DFT results

## Zn2Ge2P3Sb [C2], -2.4% uniaxial strain along [010]
LDA results
calculated lowest direct bandgap: 0.514 eV

## Mg2CdZnSe4 [P-4m2], +2% biaxial strain in the (110) plane
HSE06 results
calculated lowest direct bandgap: 2.532 eV

## 1T-SnSe2, uniaxially strained by +4.5% along [11-20], zero transverse strain
LDA results
calculated lowest direct bandgap: 0.503 eV
lab value: unstrained SnSe2 (CdI2 type (C6), P-3m1): smallest direct gap 1.62 eV (direct transition, optical absorption)

## tetragonal Al3P2As [P-4m2], at a pressure of 3 GPa
r2SCAN results
calculated lowest direct bandgap: 1.696 eV

## tetragonal YTeBr [P4/nmm], using the YTeCl cell parameters
HSE06 results
calculated lowest direct bandgap: 1.161 eV

## GeSb2Te4 [R3m], -2% biaxial strain in the (0001) plane
HSE06 results
calculated lowest direct bandgap: 0.467 eV

## tetragonal CdGa2Se4 [P-42m], using the ZnGa2Se4 cell parameters
TM results
calculated lowest direct bandgap: 1.427 eV
lab value: unstrained CdGa2Se4 (I-4): smallest direct gap 2.43 eV (optical absorption)

## trigonal SrCa2Se3 [P-3m1]
HSE06 results
calculated lowest direct bandgap: 3.886 eV

## orthorhombic ordered Ga0.5Al0.5BN2 [Amm2]
rMGGAC results
calculated lowest direct bandgap: 3.975 eV

## rhombohedral ordered Mg0.5Zn0.5Se [R3m]
SOGGA11-X results
calculated lowest direct bandgap: 4.572 eV

## rhombohedral ordered Mg0.6Zn0.4O [R-3m]
GW (G0W0 from r2SCAN) results
calculated lowest direct bandgap: 5.283 eV

## rhombohedral CsIrTe2 [R-3m]
DD-RSH-CAM results
calculated lowest direct bandgap: 1.591 eV